Calculations on half-Heusler ScPtBi with derived from the RPA on a second structure type (on r²SCAN's orbitals) yield an absolute energy difference with respect to the ZrBeSi-type polymorph in the random-phase approximation of 310 meV per atom.